With band alignment in G0W0 (on r²SCAN's bands), we obtain for β-digallium triselenide(010) surface a G0W0 ionization potential of the most stable surface of 6.49 eV and a G0W0 electron affinity of 4.00 eV.